We ran r2SCAN on dangling bond on a silicon atom with two Si and one O nearest neighbors, in the vicinity of the SiO2/Si(001) interface (1.2 Å into the Si from interface 1, total charge 0, reaction: Si-H → H in one of that atom's back bonds) (remark: one path at one site in one model; only H's modes are counted; the same calculation in HSE06 missed its lab check) and found that its zero-point vibrational energy (ZPVE) correction to the forward barrier height, with H is -0.058 eV, its zero-point energy contribution to the forward reaction barrier for deuterium is -0.041 eV, its zero-point energy correction to the reverse barrier for hydrogen is -0.039 eV, its zero-point vibrational energy correction to the reverse activation barrier, deuterium isotope is -0.028 eV, its ΔE_ZPE (reaction, H) is -0.019 eV and its ZPE correction to the reaction energy (D) is -0.013 eV.
When the germanium-nitrogen pair (Ge_Si–N_Si) in Si-I (energetically preferred configuration in each charge state) is calculated with DD-r2SCAN, the trap level Et − Ev (-/0) is 0.84 eV, the ∂(ε(0/-1) − E_VBM)/∂P is -16 meV/GPa and the d[EC − ε(0/-1)]/dP is -1 meV/GPa.
When the O-site N dopant in low-density a-InGaZnO4 (4.75 g/cc) (O site with Ga–O = 1.82 Å and In–O = 2.15, 2.16 Å before defect formation) is calculated with r2SCAN (remark: a learned potential made the glass; not checked against measurements, and a related check on crystals missed; the RPA puts such levels lower in energy; one site in one model), the trap depth Ec − Et (-/+) is 1.09 eV.
When the reaction Mo(NtBu)2(NMe2)2 → Mo(NtBu)(NMe2)2* + NtBu* (Mo(NtBu)2(NMe2)2 = bis(tert-butylimido)bis(dimethylamido)molybdenum) at a full inhibitor layer of bis(dimethylamino)dimethylsilane (bound by SiMe2(NMe2)2 → SiC6H17N2* + ½ H2; 2.0 per nm²) on Mo(110) (clean surface) (1.54 nm² surface unit cell) is calculated with optB88-vdW//r2SCAN+rVV10 (remark: not checked against measurements; from a constrained structure, not a true saddle; its electronic state is in doubt), the TS energy relative to separated reactants is 5.32 eV, the activation barrier from the adsorbed state is 6.34 eV and the TS energy on the inhibited surface relative to that on the uninhibited surface, each at its best site is 9.54 eV.
We ran r2SCAN+rVV10 on the reaction O-H* + O-Hf(C5H5)(NMe2)2* → (O)2Hf(C5H5)(NMe2)* + HNMe2 (later ligand exchange; following O-H* + HfCp(NMe2)3 → O-Hf(C5H5)(NMe2)2* + HNMe2; the grafted Hf is bonded to one O of the surface) on amorphous SiO2 with 4.1 OH per nm² (1.45 nm² cell) (remark: one patch of a glass that a learned potential made) and found that its change in activation barrier due to zero-point energy is -0.10 eV and its ZPE(separated products) − ZPE(initial state) is -0.02 eV.
When an interstitial chlorine atom (Cl_i) in Ru (P63/mmc, No. 194) is calculated with RPBE (remark: not checked against measurements), the ΔEf relative to the most stable Cl site is 2.85 eV.
We ran r2SCAN+rVV10 on a free-standing HfO2 slab (parent phase: polar orthorhombic Pca21, orientation: (111), cation layers: 5) (polar along c, each face carrying 4 × 2 F in place of 4 O per 45 Å²) (remark: not checked against measurements) and found that its mean bond length of F bound to 2 cations (inside the film) is 2.15 Å and its mean Bader charge of F bound to 2 cations (inside the film) is -0.79 e.
We ran r2SCAN on Rh on Si's site in beta-Si3N4 (P63/m) (in its lowest form at each charge) (remark: not checked against measurements) and found that its relaxation volume in charge state +1 with the Fermi level at the valence band maximum is 5.9 Å3, its V_rel (q = +1, EF = CBM) is 8.2 Å3, its ∂E^f/∂ε_biax, (001) plane, tensile ε > 0, q = +1, EF = VBM is -117 meV/%, its rate of change of the formation energy with uniaxial-stress tensile strain along [100], q = +1, Fermi energy at the valence band edge, lowest value over orientations is -82 meV/% and its upper limit over orientations of the formation energy vs. tensile strain slope, uniaxial stress along [100], charge +1, Fermi energy at the valence band edge is 2 meV/%.
We ran HSE06 on r2SCAN+rVV10 geometries on polar orthorhombic (Pca21) HfO2 with Gd on 12.5% of the cation sites and compensating vacancies on 3.12% of the O sites ((001) film at +2% biaxial strain, one quasi-random Hf28Gd4O62 cell) (remark: not checked against measurements; 4f levels left out) and found that its calculated electronic band gap (counting any defect levels) is 5.36 eV.
We ran r2SCAN on Be-doped tetragonal (P42/nmc) Hf0.5Zr0.5O2 with Be on 3.12% of cation sites and compensating vacancies on 1.56% of O sites (0% biaxial strain relative to the polar phase's (001) plane, lowest-energy orientation for this phase, one Zr16Hf15BeO63 SQS cell) (remark: the same calculation in r2SCAN+rVV10 missed its lab check; the tetragonal cell is distorted, and is tetragonal only on average) and found that its mean static relative permittivity at constant strain is 33.9, its zero-frequency out-of-plane permittivity, strain-clamped, with in-plane fourfold axis is 39.5, its lowest principal static dielectric constant at constant strain is 19.4, its middle eigenvalue of the static dielectric tensor at fixed strain is 39.1 and its ε_max^S (static, largest principal value) is 43.0.